DFT results

## RhIr₂RuLa₆ (No. 146), Y at the La position (YLa) (site 2 of 2), 1 in every 18 substituted
MACE-MPA-0 (machine-learned potential) results
substitution energy: 0.01 eV

## MgSnPAs (I212121), In substituting for Mg, 1 in 10
hybrid DFT (HSE06) results
remark: doubtful: it includes the strain energy of another functional's geometry
substitution energy: 1.47 eV

## In₄P₃Sb (No. 1), Ge at the Sb position (GeSb) (site 1 of 2), 1 in every 4 substituted
hybrid DFT (HSE06) results
remark: doubtful
substitution energy: 0.82 eV

## PdSe2 (Pa-3), Lu substituting for Pd, 1 in 8
DFT-PBEsol results
remark: doubtful
substitution energy: -1.94 eV

## GaTi₂C MAX phase (No. 194), In at the Ti position (InTi), 1 in every 16 substituted
MS1 results
remark: doubtful: it includes the strain energy of another functional's geometry
substitution energy: 3.42 eV

## Y3SbO7 (Cmcm), Sc substituting for Y (8-fold site), 1 in 12
MS-PBEl results
remark: doubtful: it includes the strain energy of another functional's geometry
substitution energy: 1.07 eV

## WTi₃Si₈ (No. 21), In at the Si position (InSi) (next to 9 Si, 4 Ti and 1 W), 1 in every 16 substituted
SOGGA results
remark: doubtful: it includes the strain energy of another functional's geometry
substitution energy: 1.96 eV

## In₂Te₅ (No. 1), Si at the In position (SiIn) (site 2 of 2), 1 in every 8 substituted
r²SCAN+rVV10 results
remark: doubtful: it includes the strain energy of another functional's geometry
substitution energy: 1.81 eV